clean a-InGaZnO4 slab, surface Zn atom (bonded to 3 O, and to O of the adsorbate; 1.7 Å below the adsorbate-free surface's top heavy atom) beside intact adsorbed RuO4, adsorbed at an areal density of 0.86/nm² by HSE06 ΔSCF on r2SCAN+rVV10 geometries (remark: its lab check passed, but had no case like this; one small patch, and a learned potential made the glass) => XPS chemical shift of Zn 2p3/2 from the substrate component 0.63 eV